At the PBEsol level, Pb₃SnSe₂Te₂ [Cm] shows an onset of strong absorption (10 per μm) of 0.971 eV, a reflectance at 589 nm of 68.22 %, a refractive index at 589 nm of 5.463, an extinction coefficient at 589 nm of 5.195, a refractive index at 193 nm of 1.284 and an extinction coefficient at 193 nm of 1.705. At the LAK level, ScGaInAlN₄ [Pm] (1 + 1 superlattice) (remark: doubtful: the cells may differ in a second way, such as a distortion that only some of them made, so their differences needn't come from the stated change) shows an onset of strong absorption (10 per μm) of 3.841 eV.